First-principles data

| compound | case | method | mean distance to the nearest neighbour [Å] | mean distance from the Ge site to its 4 nearest neighbours [Å] |
|---|---|---|---|---|
| wurtzstannite CZGS | constrained to the Cu<sub>2</sub>ZnSnS<sub>4</sub> lattice | PBEsol | 2.303 | 2.294 |